1. clean Cu(111), tetrakis(dimethylamido)hafnium adsorbed on a full inhibitor layer of (dimethylamino)dimethyl(octyl)silane (bound by SiMe2(nOct)(NMe2) → SiC12H28N* + ½ H2; 1.3 per nm²), less one molecule per cell,, surface cell area 1.48 nm², p = 10 Pa: transition-state theory on r2SCAN+rVV10 (remark: not checked against measurements; with estimated vibrations) log10 of the equilibrium fractional coverage by the intact molecule, ignoring reactions (250 °C) -4.0